Q: What does HSE06 hybrid DFT give for RbScCl4 in Pbcn?
A: The calculated least direct gap is 5.62 eV and the calculated band gap with spin-orbit coupling is 5.59 eV.

Task: estimate the r2SCAN meta-GGA result for SrCaZnN2 in I4mm, tetragonal.
Answer: electron density of states mass 1.3 m_e, effective density of conduction states at 300 K 3.7e+19 per cm³, distance to the next conduction band 1.39 eV, hole mass 1.1 m_e, hole density of states mass 3.0 m_e and effective density of valence states at 300 K 1.3e+20 per cm³

Q: What does r2SCAN meta-GGA give for MgIn2GaSn2 in Ibam, orthorhombic?
A: The formation energy is 0.01 eV per atom.

Task: estimate the r2SCAN meta-GGA result for Sr6NiPd in P-31c, trigonal.
Answer: plasma frequency 1.59 eV, rms Fermi velocity 2.62 ×10⁵ m/s, resistivity times mean free path 55.1 ×10⁻¹⁶ Ω m², lowest plasma frequency 1.46 eV, highest plasma frequency 1.81 eV and resistivity times mean free path along best axis 43.7 ×10⁻¹⁶ Ω m²

Q: What does r2SCAN+U give for V3Sb(PO4)4 in Pm, monoclinic?
A: The electron effective mass is 6.40 electron masses.

Q: What does r2SCAN meta-GGA give for La2Ag3Ga4Al in P-4m2, tetragonal?
A: The electrons per atom (filled shells, Ga 4s) is 1.2, the band centre from the Fermi level (filled shells, Ga 4s) is -6.42 eV, the electrons per atom (filled shells, Ga 4p) is 2.3, the band centre from the Fermi level (filled shells, Ga 4p) is -2.57 eV, the electrons per atom (filled shells, Al 3p) is 2.1 and the band centre from the Fermi level (filled shells, Al 3p) is -3.38 eV.

Task: estimate the r2SCAN meta-GGA result for PtAu2Sn4 in C2/m, monoclinic.
Answer: states at the Fermi level per eV per atom of its element (Pt 5d) 0.16, states at the Fermi level per eV per atom of its element (Au 5d) 0.086, states at the Fermi level per eV per atom of its element (Sn 5s) 0.072 and states at the Fermi level per eV per atom of its element (Sn 5p) 0.38

Task: estimate the r2SCAN+rVV10 result for Hg2TiV2S6 in C2/m, monoclinic.
Answer: sizes of spin moments (with spin-orbit coupling, Ti) 0.17 μB, sizes of spin moments (with spin-orbit coupling, V) 1.21 μB and net spin moment (with spin-orbit coupling) 2.58 μB per formula unit

Task: estimate the r2SCAN meta-GGA result for Ca3Th2ZrP6 in C2/m, monoclinic.
Answer: mean Bader basin volume (Ca) 13.9 Å³, mean Bader basin volume (Th) 21.7 Å³, mean Bader basin volume (Zr) 14.4 Å³ and mean Bader basin volume (P) 32.0 Å³

Task: estimate the r2SCAN meta-GGA result for Y2IrSb in Amm2, orthorhombic.
Answer: formation energy -1.02 eV per atom

Q: What does r2SCAN+rVV10 give for C14H10O5 in P-1, triclinic?
A: The mean Bader basin volume (C) is 9.6 Å³, the mean Bader basin volume (H) is 5.1 Å³ and the mean Bader basin volume (O) is 16.4 Å³.

Q: What does r2SCAN meta-GGA give for Lu3C2H in Immm, orthorhombic?
A: The states at the Fermi level is 0.030 per eV per atom.

Task: estimate the r2SCAN meta-GGA result for La4Zn in I4/mmm, tetragonal.
Answer: nearest neighbours (La–Zn) 3.23 Å and nearest neighbours (La–La) 3.54 Å

Q: What does r2SCAN meta-GGA give for CsBaHgF6 in Imma, orthorhombic?
A: The volume is 21.2 Å³ per atom.

Task: estimate the r2SCAN meta-GGA result for Mg5PtAu4 in P4/mmm.
Answer: electrons per atom (filled shells, Pt 5d) 9.4, band centre from the Fermi level (filled shells, Pt 5d) -3.24 eV, electrons per atom (filled shells, Au 5d) 9.8 and band centre from the Fermi level (filled shells, Au 5d) -5.09 eV

Q: What does r2SCAN meta-GGA give for Ta3MoCr8 in P3m1, trigonal?
A: The interband ε2 (3 eV) is 26 and the interband ε2 (5 eV) is 14.

Task: estimate the r2SCAN meta-GGA result for CaAu10Bi in Pmmm, orthorhombic.
Answer: formation energy -0.18 eV per atom

Task: estimate the r2SCAN+U result for spinel ZnFeCrO4 in Imma, orthorhombic.
Answer: effective density of valence states at 300 K 3.7e+19 per cm³, distance to the next valence band of its spin 0.12 eV and distance to the valence top of the other spin 0.51 eV

Task: estimate the r2SCAN+U result for Y2Cr2O7 in I41/a.
Answer: magnetic moment 0.36 μB per atom

Task: estimate the r2SCAN+rVV10 result for SbTeCl in P6_3mc, hexagonal.
Answer: field gradient Vzz (Sb) -2.13 ×10²¹ V/m², field gradient's asymmetry (Sb) 0.00, quadrupole coupling size (Sb) 28.0 MHz, highest NQR line (Sb) 8.40 MHz, field gradient Vzz (Te) -6.32 ×10²¹ V/m² and field gradient's asymmetry (Te) 0.00

Task: estimate the r2SCAN meta-GGA result for La2PtGa3 in Pmm2, orthorhombic.
Answer: bulk modulus 78 GPa

Q: What does r2SCAN meta-GGA give for CeRhGe in Pnma, orthorhombic?
A: The magnetic moment is 0.32 μB per atom.

Task: estimate the r2SCAN meta-GGA result for Ca2GaGe3 in Cm, monoclinic.
Answer: electrons per atom (filled shells, Ga 4s) 1.3, band centre from the Fermi level (filled shells, Ga 4s) -6.48 eV, electrons per atom (filled shells, Ga 4p) 2.3, band centre from the Fermi level (filled shells, Ga 4p) -3.65 eV, electrons per atom (filled shells, Ge 4s) 1.5 and band centre from the Fermi level (filled shells, Ge 4s) -8.53 eV

Task: estimate the r2SCAN shifted to the HSE06 gap + SOC result for WSeS (tungsten sulfide selenide) in P-6m2, hexagonal.
Answer: refractive index at 589 nm (across c) 4.58 and refractive index at 589 nm (along c) 3.18